Simulation summary

CaZn2Si2 (I4/mmm) (fixed CaAu2Si2 cell) was studied in r2SCAN meta-GGA, where its computed band-gap energy equals 0.00 eV.

Within HSE06 hybrid DFT, chalcopyrite copper indium sulfide (I-42d) (ε = +3% along [100], all other strain components zero) is found to have a computed smallest direct gap of 1.108 eV. Measurements on unstrained CuInS2 (chalcopyrite, I-42d) find a band gap of 1.5 eV.

MgLa2SiS6 (R-3) was studied in DFT (PBEsol), where its compression modulus equals 71 GPa.

BaPdZn3 (Pm-3m) was studied in MACE-MPA-0 (machine-learned potential), where its Hill shear modulus equals 22.42 GPa, its E_VRH equals 58.39 GPa, its elastic modulus C11 equals 123.6 GPa, its elastic modulus C12 equals 12.02 GPa, its elastic modulus C44 equals 10.86 GPa and its Voigt-Reuss-Hill Poisson ratio ν_VRH equals 0.302.

Within PET-OMat-S (machine-learned potential), Ti6AlGa2N3 (C2/c) is found to have an average volume per atom of 13.3 A^3/atom.

Within MS-PBEl, InAlTe3 (Pm-3m) (remark: doubtful) is found to have an electronic density of states near the Fermi level (within about 0.2 eV) of 0.540 states/eV per atom.

Within r2SCAN meta-GGA, Au7Al3 (C2/m) is found to have a theoretical density of 14.05 g cm⁻³, a nearest-neighbor distance averaged over all atoms of 2.555 Å, an a of 14.26 Å, a lattice constant b of 4.209 Å, a lattice parameter c of 5.758 Å and a ∠(a, c) of the conventional cell of 93.07 degrees.

Within HSE06 hybrid DFT, delafossite YCuO2 (R-3m) (+3% equibiaxial strain in (0001)) is found to have a computed smallest direct gap of 3.976 eV, a harmonic mean of the directional hole effective masses of 2.540 mₑ, an E(ε) − E(0) of 16.08 meV atom⁻¹ and a mean biaxial stress (tension positive) of 5.695 GPa.

Gd2CN2O2 (P-3m1) (-1.6% biaxial strain in the (0001) plane) was studied in r2SCAN meta-GGA, where its average volume per atom equals 14.2 A^3/atom.

Gd2Pt5Si2 (P4/mmm) was studied in SevenNet-0 (machine-learned potential), where its elastic modulus C44 equals 40.32 GPa, its Voigt-Reuss-Hill Poisson ratio ν_VRH equals 0.392, its longitudinal sound speed in the polycrystalline material equals 3.878 km/s, its polycrystalline transverse sound velocity equals 1.634 km/s and its Debye temperature (elastic) equals 211.6 K.

Zr3Ge4 (Cmcm) was studied in DFT (PBEsol), where its average volume per atom equals 18.3 A^3/atom.

Within HSE06 hybrid DFT, AgScF4 (P4/mmm) is found to have an average volume per atom of 12.9 A^3/atom.